Simulation summary

low-density amorphous InGaZnO4 (5.53 g/cm³), 24 In atoms, defect-free, melt-quenched sample 3 by LAK on r2SCAN geometries (remark: such values missed their lab check, which had only other elements; a learned potential made the glass) -> all-site mean magnitude of C_Q (e²qQ/h) for ¹¹⁵In 186 MHz, mean absolute ¹¹⁵In C_Q of the 9 InO5 sites 214 MHz, mean absolute ¹¹⁵In C_Q of the 13 InO6 sites 169 MHz